Computed values

formula  symmetry  case  functional  volume [Å³/atom]
Co₃Ni₃Pt₂  P-4m2, no. 115  -  EAM (force field)  11.6
InGa2P2As  P3m1  -  PBEsol  22.7
Cu₂Se₄SnSr  Ama2, no. 40  -  PBEsol  24.5
PtSi₂Zr  Pmn2₁, no. 31  -2.4% biaxial strain in the (010) plane  PBE  15.6